Calculated properties

compound, space group, system, method, remark, result
ordered CdGeP0.5Sb0.5As, C2, -, MS0, doubtful: the gap is so narrow that the bands may be crossed or inverted, theoretical band gap 0.11 eV
Zn2Co2Ge, P-3m1, uniaxially strained by -2.4% along [11-20], DFT-LDA, -, lowest optical phonon at the zone centre (negative if imaginary) 121.6 cm⁻¹
Hg3CuTi4, I4/mmm, -, DFT (PBEsol), -, volume 16.9 Å³ per atom
ordered Ga0.25Al0.75As0.25Sb0.75, P3m1, -, SCAN+rVV10, -, formation energy -0.19 eV per atom
PbGe2, I41/amd, -, DFT (PBEsol), -, formation energy 0.23 eV per atom
InB3PSb3, Pmm2, -, DFT (r2SCAN), -, density of states within about 0.2 eV of the Fermi level 0.234 states/eV per atom
NiRuW2, P4/mmm, -, PET-OMat-S (machine-learned potential), without LO-TO splitting, highest zone-center phonon frequency 230 cm⁻¹
Al2Ti5, C2/m, under an applied pressure of 3 GPa, DFT (PBEsol), -, volume 15.8 Å³ per atom